{"compound": "Rh3Ga2Al2", "space_group": "R-3m", "system": "Pb substituting for Al, 1 in 8", "method": "r2SCAN+SOC", "average DOS within approximately ±0.4 eV of the Fermi level [states/eV per atom]": 0.392}
{"compound": "trigonal Si3C", "space_group": "P-3m1", "system": "neutral C_Si (next to 3 C), 32-atom cell", "method": "GFN1-xTB (tight binding)", "average DOS within approximately ±0.4 eV of the Fermi level [states/eV per atom]": 0.229}
{"compound": "trigonal ordered PtSe1.6Te0.4", "space_group": "P-3m1", "system": "neutral v_Pt (site 2 of 3), 45-atom cell", "method": "r2SCAN+D3(BJ)", "average DOS within approximately ±0.4 eV of the Fermi level [states/eV per atom]": 0.247}
{"compound": "cubic VGa4", "space_group": "Im-3m", "method": "r²SCAN", "average DOS within approximately ±0.4 eV of the Fermi level [states/eV per atom]": 0.560, "spin polarization P close to the Fermi level [%]": -21.17, "largest on-site spin moment [μB]": 0.671}
{"compound": "NbVMo6", "space_group": "Amm2", "system": "Zr substituting for Nb, 1 in 4", "method": "HSE12s", "average DOS within approximately ±0.4 eV of the Fermi level [states/eV per atom]": 0.430}
{"compound": "tetragonal ordered Ta0.5Nb0.5C", "space_group": "P4/nmm", "system": "neutral v_C (next to 5 Nb and 1 Ta), 32-atom cell", "method": "HSE06", "average DOS within approximately ±0.4 eV of the Fermi level [states/eV per atom]": 0.258}
{"compound": "tetragonal ZrNi2Si2", "space_group": "I4/mmm", "system": "Pb_Ni, 1 in 10", "method": "HSE06", "average DOS within approximately ±0.4 eV of the Fermi level [states/eV per atom]": 0.295}
{"compound": "hexagonal Ti4C3Ge", "space_group": "P6_3/mmc", "method": "HISS", "average DOS within approximately ±0.4 eV of the Fermi level [states/eV per atom]": 0.221}
{"compound": "monoclinic BaPtGa3", "space_group": "C2/c", "method": "r²SCAN", "average DOS within approximately ±0.4 eV of the Fermi level [states/eV per atom]": 0.413}
{"compound": "monoclinic Sc5S7", "space_group": "C2/m", "system": "neutral v_Sc (site 1 of 3), 36-atom cell", "method": "r2SCAN+D3(BJ)", "average DOS within approximately ±0.4 eV of the Fermi level [states/eV per atom]": 0.018}
{"compound": "L12 Pt3In", "space_group": "Pm-3m", "method": "HSE06", "average DOS within approximately ±0.4 eV of the Fermi level [states/eV per atom]": 0.554}
{"compound": "cubic PdAl2", "space_group": "Fm-3m", "method": "MS-PBEl", "remark": "doubtful", "average DOS within approximately ±0.4 eV of the Fermi level [states/eV per atom]": 0.337}
{"compound": "Ca2Sc2Sb2P", "space_group": "I4/mmm", "method": "r²SCAN", "average DOS within approximately ±0.4 eV of the Fermi level [states/eV per atom]": 0.635}
{"compound": "rhombohedral Ca4HfNb3N8", "space_group": "R-3m", "method": "PBEsol", "average DOS within approximately ±0.4 eV of the Fermi level [states/eV per atom]": 0.293}
{"compound": "hexagonal Zr5Ge3", "space_group": "P6_3/mcm", "method": "PBEsol", "average DOS within approximately ±0.4 eV of the Fermi level [states/eV per atom]": 0.521}
{"compound": "orthorhombic MnAl6", "system": "Ag_Mn, 1 in 6", "method": "LDA", "average DOS within approximately ±0.4 eV of the Fermi level [states/eV per atom]": 0.334}